DFT results

BeFe₂NiSc₄ (R3̄m) by DFT-PBEsol => incompressibility 97 GPa
KO₉OsSr₂Tc₂ (I4/mmm) by hybrid DFT (HSE06) => volume 12 A^3/atom
CuO₅Zr₂ (C2) by DFT (r2SCAN) => mass per unit volume 5.92 g/cc, E_hull (compound itself excluded from the hull) 74 meV atom⁻¹, cohesion energy 6.61 eV/atom
CuO₃Os (R3̄c) by r²SCAN+U => total magnetic moment per atom 0.0 μB per atom
Cu₃O₄Tc (P4̄3m) by r²SCAN+U, by a search for non-collinear orders => net magnetic moment (non-collinear calculation) 0.00 μB per formula unit
CsO₂Ti (I4̄2d) by r²SCAN+U => G 27 GPa, elastic modulus 70 GPa
Ba2SrSn6 (P-31m) by DFT (r2SCAN) => total magnetic moment per atom 0.0 μB per atom
(041)-oriented Fe₅Si₃ surface (Pbam) by DFT (r2SCAN) => surface energy 1.7 J/m2